Calculated properties

Neutral V_C (site 3 of 6) in C6PbSi5 (space group P3m1, trigonal) (36-atom cell, from the pure elements) was studied in WC (remark: doubtful: it includes the strain energy of another functional's geometry), where its formation energy E_f equals 2.46 eV.
Within revPBE, a hafnia(1 0 0) slab (space group P4_2/nmc, tetragonal) (5.4 Å film) is found to have a specific surface energy of 1.53 J/m^2.
mackinawite (ferrous sulfide) was studied in DFT-LDA, where its density of states N(E) averaged over approximately EF ± 0.4 eV equals 0.615 states/eV per atom.
Within PBE+D3(BJ), AlGaIn2O6 (space group R3, rhombohedral) is found to have a theoretical band gap Eg of 2.07 eV.